DFT results

formula	case	functional	remark	ε(+1/0) − E$_{VBM}$, Si$_{0.5}$Ge$_{0.5}$ [eV]	ε(0/-1) − E$_{VBM}$, Si$_{0.5}$Ge$_{0.5}$ [eV]
interstitial H near the interface of SiO2 on relaxed Si0.5Ge0.5(001)	Si$_{0.5}$Ge$_{0.5}$, 8.6 Å from interface 1, bonding to Si: 2 at charge +1, 1 at charge -1	TASK	one site in one model; a metastable level in HSE06; the same calculation in HSE06 missed its lab check	0.49	0.04